DFT results

NiSbO2 (C2221, orthorhombic) | HSE06 hybrid DFT | density of states N(E) averaged over approximately EF ± 0.2 eV: 0.066 states/eV per atom | near-EF spin polarization: -68.90 % | maximum site-projected spin moment: 1.073 Bohr magnetons